Calculated properties

compound & case & theory & remark & ε(+1/0) − E_VBM, Si0.75Ge0.25 [eV] & ε(0/-1) − E_VBM, Si0.75Ge0.25 [eV] \\
\hline
near-interface Si dangling bond backed by three O, SiO2 on Si0.75Ge0.25(001) strained to Si & 3.6 Å from interface 2 on the amorphous SiO2 side & TASK & one site in one model; one charge is only metastable; the same calculation in HSE06 missed its lab check & -0.55 & 1.55 \\